[r2SCAN meta-GGA] La2HfPt3Ge4 [P-4m2, tetragonal]: interband ε2 (3 eV) = 12, interband ε2 (5 eV) = 8.8
[r2SCAN meta-GGA] La2Rh4Sn3Sb [P-4m2]: field gradient Vzz (La) = 3.20 ×10²¹ V/m², field gradient's asymmetry (La) = 0.70, quadrupole coupling size (La) = 15.9 MHz, highest NQR line (La) = 3.23 MHz, field gradient Vzz (Sb) = -13.2 ×10²¹ V/m², field gradient's asymmetry (Sb) = 0.00